Within r2SCAN+rVV10, Si(100)-(2×1), with one H on each dimer atom, after replacing 5.1 H per nm² by I (1.18 nm² cell) (remark: from a provisional projection) is found to have an initial-state average ICOHP of the back bonds to Si left unbroken, for surface Si that gains 1 added I neighbors of -5.35 eV and a mean ICOHP per intact Si–Si back bond in the modified surface, surface Si carrying 1 added I of -5.26 eV.
Within r2SCAN+rVV10, a rearranged form of amorphous SiO2 with free OH, after adsorbing 2.8 HCl per nm² (1.45 nm² cell) (remark: a rebuilt layer, which a real surface needn't reach; from a provisional projection; one patch of a glass that a learned potential made) is found to have a ⟨ICOHP⟩ of intact O–Si back bonds, before modification, surface O sites taking up 1 added H of -8.54 eV and a mean ICOHP of the intact O–Si back bonds after modification, for surface O bonded to 1 added H of -9.12 eV.
the β-Si$_{3}$N$_{4}$(0001) surface with initial F and NH coverages of 6.0 and 6.0 nm⁻², respectively, after uptake of 5.3 HF per nm² (1.50 nm² slab cell) was studied in r2SCAN+rVV10 (remark: a rebuilt layer, which a real surface needn't reach; from a provisional projection), where its ⟨ICOHP⟩ of intact N–Si back bonds, before modification, surface N sites taking up 1 added H equals -8.19 eV and its mean ICOHP of the intact N–Si back bonds after modification, for surface N bonded to 1 added H equals -8.76 eV.